formula & case & theory & remark & isotropic part of the ¹³⁹La hyperfine tensor [MHz] & b(¹³⁹La) (A∥ = a_iso + 2b) [MHz] \\
\hline
hexagonal La2O3 & defect pair of an oxygen vacancy and fluorine replacing oxygen, charge -2, spin 3/2, on the O site with 6 La at a mean 2.73 Å and the O site with 4 La at a mean 2.39 Å, about Cs symmetry, nucleus: La with 6 O at 2.40 to 3.05 Å, 3.76 Å from the atom with the most spin & hybrid DFT (HSE06) & hardly checked against measurements for such a metal; the ground state is unsure; the orbital term is left out, and may be large; the isotropic part lacks core polarization & 33.2 & -2.57 \\